First-principles data

1. Co(0001) fully covered with fcc-site H, surface Co atom (bonded to 3 H and 9 Co; level with the surface's top heavy atom; one of 16 alike): PBEsol ΔSCF on r²SCAN+rVV10 geometries (remark: its calibration, in a metal, may not carry over; about the mean of a spin-split line) Fermi-referenced Co 2p3/2 XPS binding energy calibrated to a single measured peak 778.29 eV
2. adsorbate-free (111) surface of CoSi₂ with Si/Co/Si as its top three atomic layers, surface Co atom (bonded to 7 Si; 0.7 Å below the surface's top heavy atom; one of 9 alike): RPBE ΔSCF on r²SCAN+rVV10 geometries (remark: its lab check passed, but had no case like this; its calibration, in a metal, may not carry over) Fermi-referenced Co 2p3/2 XPS binding energy calibrated to a single measured peak 778.30 eV